Computed values

Within optB88-vdW//rev-vdW-DF2, the reaction CNH2* → NH2* + C* on Si-terminated TaSi2(10-12) (remark: the same calculation in rev-vdW-DF2 missed its lab check; the surface itself rearranges) is found to have an E$_{TS}$ − E$_{IS}$, with the adsorbed reactant as initial state of 1.11 eV.

Within rev-vdW-DF2, the reaction Ti(N(CH3)2)2(HCl)(NH)Cl* → Ti(N(CH3)2)2(NH)Cl* + HCl* on N/Ti-terminated TiN(100) (remark: this method missed its lab check; freeing the products takes more than this barrier; only an estimate, as no saddle converged; a reactant or product has no intact minimum) is found to have an E$_{TS}$ − E$_{IS}$, with the adsorbed reactant as initial state of 0.19 eV.

the loss of one H atom from adsorbed Rh(CH$_2$CHCH$_2$)$_3$ to the Rh(111) surface, leaving Rh(CH$_2$CHCH$_2$)$_2$(CH$_2$CHCH)* and H* was studied in r2SCAN+rVV10//rev-vdW-DF2 (remark: the same calculation in rev-vdW-DF2 missed its lab check; it probably has a faster way to split; the slab's lower magnetic state isn't used), where its E$_{TS}$ − E$_{IS}$, with the adsorbed reactant as initial state equals 0.59 eV and its E$_{TS}$ − E(gas-phase reactant) equals -1.03 eV.

the reaction CHNH2* → NH2* + CH* on Cu(111) was studied in r2SCAN+rVV10//rev-vdW-DF2 (remark: the same calculation in rev-vdW-DF2 missed its lab check), where its E$_{TS}$ − E$_{IS}$, with the adsorbed reactant as initial state equals 1.21 eV.

Within r2SCAN+rVV10//rev-vdW-DF2, the elementary step PF$_3$* + * → PF$_2$* + F* on tetragonal MoSi$_2$(112) with Si termination (remark: the same calculation in rev-vdW-DF2 missed its lab check) is found to have an E$_{TS}$ − E$_{IS}$, with the adsorbed reactant as initial state of 0.08 eV and an E$_{TS}$ − E(gas-phase reactant) of -0.52 eV.

Within r2SCAN+rVV10//rev-vdW-DF2, the reaction Al(N(CH3)2)2(Me-amd)* → Al(N(CH3)2)2* + Me-amd* on Al-terminated θ-CuAl2(001) (Me-amd: N,N'-dimethylacetamidinate) (remark: the same calculation in rev-vdW-DF2 missed its lab check) is found to have an E$_{TS}$ − E$_{IS}$, with the adsorbed reactant as initial state of 0.92 eV and an E$_{TS}$ − E(gas-phase reactant) of -1.96 eV.

Within rev-vdW-DF2, the reaction CH3Cl* → CH3* + Cl* on N-terminated ε-TaN(10-11) (remark: this method missed its lab check) is found to have an E$_{TS}$ − E$_{IS}$, with the adsorbed reactant as initial state of 0.24 eV and an E$_{TS}$ − E(gas-phase reactant) of -0.89 eV.

Al(CH$_3$)$_2$BrCl_ads → Al(CH$_3$)$_2$Cl_ads + Br_ads on aluminum-terminated Al$_3$Ti(110) was studied in optB88-vdW//rev-vdW-DF2 (remark: the same calculation in rev-vdW-DF2 missed its lab check), where its E$_{TS}$ − E$_{IS}$, with the adsorbed reactant as initial state equals 0.52 eV.

the decomposition of adsorbed RuO(Me-amd) to adsorbed Ru(Me-amd) and adsorbed O on ruthenium (10$\bar{1}$1) (Me-amd: N,N'-dimethylacetamidinate) was studied in RPBE//rev-vdW-DF2, where its E$_{TS}$ − E$_{IS}$, with the adsorbed reactant as initial state equals 0.31 eV.

Within r2SCAN+rVV10//rev-vdW-DF2, the surface reaction CHC_ads → C2_ads + H_ads on CoAl(110), Al/Co termination (remark: the same calculation in rev-vdW-DF2 missed its lab check; the slab's lower magnetic state isn't used) is found to have an E$_{TS}$ − E$_{IS}$, with the adsorbed reactant as initial state of 1.34 eV.

Within rev-vdW-DF2, SiI$_2$_ads → SiI_ads + I_ads on silicon-terminated NbSi$_2$(10$\bar{1}$2) (remark: this method missed its lab check; the surface itself rearranges) is found to have an E$_{TS}$ − E$_{IS}$, with the adsorbed reactant as initial state of 0.07 eV.

the reaction HMe-amd* → Me-amd* + H* on Al/Ir-terminated IrAl(110) (HMe-amd: N,N'-dimethylacetamidine, Me-amd: N,N'-dimethylacetamidinate) was studied in optB88-vdW//rev-vdW-DF2 (remark: the same calculation in rev-vdW-DF2 missed its lab check), where its E$_{TS}$ − E$_{IS}$, with the adsorbed reactant as initial state equals 0.48 eV and its E$_{TS}$ − E(gas-phase reactant) equals -1.20 eV.